DFT results

Task: estimate the HSE result for Cd substituting for Au in LiAuC2 (P-6m2) (1 in 12) (remark: doubtful: it includes the strain energy of another functional's geometry).
Answer: substitution energy 0.9 eV

Task: estimate the LDA result for a Cd_Zn center (site 2 of 2) in MgZn2O3 (P2_1/m, no. 11) (1 out of 8) (remark: doubtful: it includes the strain energy of another functional's geometry).
Answer: substitution energy 1.4 eV

Task: estimate the HSE result for Mo substituting for Pb (3-fold site) in Pb3O4 (P42/mbc) (1 in 12) (remark: doubtful: it includes the strain energy of another functional's geometry).
Answer: substitution energy -3.2 eV

Task: estimate the MACE-MPA-0 (machine-learned potential) result for V substituting for Nb in Ta2NbMoSe8 (P-6m2) (1 in 4) (remark: doubtful: it includes the strain energy of another functional's geometry).
Answer: substitution energy 0.4 eV

Q: What does GGA-PBEsol give for a S_O center (2-fold site) in Ba5Cr5O14 (P-3m1, no. 164) (1 out of 14) (remark: not the ground state; doubtful: the cell isn't fully relaxed)?
A: The substitution energy is 2.4 eV.

Q: What does r2SCAN+SOC give for a Sc_Ti center (12-fold site) in Ti5Co2 (P-1, no. 2) (1 out of 20) (remark: doubtful: it includes the strain energy of another functional's geometry)?
A: The substitution energy is 0.7 eV.

Task: estimate the r²SCAN result for Au substituting for Pd (site 1 of 3) in PtPd5Ag4 (P4/mmm) (1 in 20).
Answer: substitution energy -0.2 eV

Task: estimate the LDA result for an In_Ga center (4-fold site) in Sr2Au4Ga3Ge (C222, no. 21) (1 out of 9) (remark: doubtful: it includes the strain energy of another functional's geometry).
Answer: substitution energy 0.2 eV